Simulation summary

Sc2Zr (space group C2/m) / r²SCAN / partial DOS of Sc 3d states at E<sub>F</sub> per eV and Sc atom 0.69 / partial DOS of Zr 4d states at E<sub>F</sub> per eV and Zr atom 0.73
Cl<sub>6</sub>MnPb (space group C2/c, No. 15) / HSE06 / size of the largest magnetic moment inside any manganese atomic sphere 3.15 μ_B
C<sub>10</sub>H<sub>7</sub>N<sub>3</sub>O (space group P-1, No. 2) / r²SCAN+rVV10 / N 2p PDOS per atom integrated over occupied states 3.7 / band center ε_2p − E<sub>VBM</sub> of occupied N states -4.98 eV
CH<sub>2</sub>ClHgN<sub>5</sub> (space group P2<sub>1</sub>/c, No. 14) / r²SCAN+rVV10 / conduction-band effective mass along the bc-plane normal 0.35 m_e / electron effective mass along the c axis 0.94 m_e / m<sub>e</sub>* along b 1.4 m_e